Calculated properties

Al2LuO6Y (R32), (0001)-plane biaxial strain: -1%; PBE; strain perpendicular to the (0001) plane: 0.506 %
ordered Sc$_{0.5}$In$_{0.5}$N (P3m1), ε$_{biax}$ = +1.5% in the (0001) plane; PBEsol; strain perpendicular to the (0001) plane: -2.260 %
InGaPAs (R3m), -1.2% biaxial strain in the (0001) plane; LDA; strain perpendicular to the (0001) plane: 0.677 %
TaNb2N3 (P-6m2), +0.75% biaxial strain in the (0001) plane; PBEsol; strain perpendicular to the (0001) plane: -0.269 %